DFT results

PBEsol gives Si: silicon with 1 O and 3 H added, in charge state −1, structure e99217 an energy referenced to the starting point of -1.66 eV.